Calculated properties

Crystal; Symmetry; Case; Method; Remark; Result
Mo; Im-3m; B-H pair (interstitial B and interstitial H), 108-site supercell; r²SCAN; not checked against measurements; binding energy (most stable structure identified, positive for attraction and negative for repulsion) 0.082 eV
one Mn atom adsorbed on 6% biaxially tensile-strained free-standing pristine monolayer h-BN; -; -; HSE06+rVV10 on r2SCAN+rVV10 geometries; the same calculation in r2SCAN+rVV10 missed its lab check; "adsorption energy at the most stable site, relative to the isolated atom (positive = bound) 0.17 eV; penetration transition-state energy vs. free atom 3.22 eV"